Simulation summary

| Formula | Space group | System | Method | Result |
|---|---|---|---|---|
| SnICl | Pnma | - | r2SCAN+rVV10 | net magnetization 0.00 Bohr magnetons per atom |
| ordered Hg0.125Zn0.875In2O4 | #215 | - | r2SCANh | calculated density 6.98 g/cc; decomposition energy (negative if stable) 34 meV per atom |
| Ba16Te7SeO40 | P-1 | - | r2SCANh | net magnetization 0.00 Bohr magnetons per atom |
| YZr4Ru5 intermetallic | #166 | (10-14)-oriented surface | r2SCAN meta-GGA | workfunction 3.65 eV |
| strontium rhodium boride SrRh6B4 | #191 | - | r2SCAN meta-GGA | net magnetization 0.00 Bohr magnetons per atom |
| Co3Si2 | P-3m1 | - | r2SCAN, from the Fermi surface | direction-averaged plasma frequency 4.75 eV |
| potassium samarium telluride KSmTe2 | #166 | - | r2SCAN+rVV10 | V/N 36.0 Å^3/atom |
| UCo2Si2 | I4/mmm | - | r2SCAN meta-GGA | formation energy from the elements -0.62 eV/atom |
| ordered ZnSiAs0.5P1.5 | #5 | - | HSE06 hybrid DFT | computed bandgap 1.87 eV |
| CaMg6Ga2 | P4/mmm | - | r2SCAN meta-GGA | bulk elastic modulus 43 GPa |
| Hf3V2Ga6 intermetallic | #59 | - | r2SCAN meta-GGA | maximum magnetic moment on an individual atom 1.54 μ_B; magnetic polarization J 0.00 T; absolute value of the spin polarization at EF 0.00 %; FM stabilisation energy against the most favourable competing order -95 meV per magnetic atom |
| calcium iron nitride Ca11Fe2N10 | #8 | - | r2SCAN meta-GGA | formation energy from the elements -0.89 eV/atom |
| strontium neodymium aluminum oxide SrNdAlO4 | #63 | - | HSE06 hybrid DFT | V/N 12.3 Å^3/atom |
| MgAg2SiS4 | #7 | - | HSE06 hybrid DFT | computed minimum vertical gap between the valence and conduction bands 3.25 eV; calculated density 3.75 g/cc; decomposition energy (negative if stable) -13 meV per atom |
| Nb2Te | P4/nmm | (001) surface | r2SCAN+D4 | surface energy 0.20 J m⁻² |
| scandium germanide Sc3Ge2 | #127 | (210)-oriented surface | r2SCAN meta-GGA | surface energy 1.47 J m⁻² |